Calculated properties

## InAl₅ in P4/mmm, #123
PET-OMAD-S (machine-learned potential) results
shear modulus (Hill average): 10.11 GPa
Young's modulus (Hill average): 28.86 GPa
elastic constant C11: 108.3 GPa
elastic constant C12: 46.61 GPa
elastic constant C13: 52.99 GPa
elastic constant C33: 80.98 GPa

## Zr2Ti3Ir in R-3m
MACE-MPA-0 (machine-learned potential) results
shear modulus (Hill average): 51.81 GPa
Young's modulus (Hill average): 137.5 GPa
elastic constant C11: 192.3 GPa
elastic constant C12: 78.78 GPa
elastic constant C13: 110.2 GPa
elastic constant C33: 227.6 GPa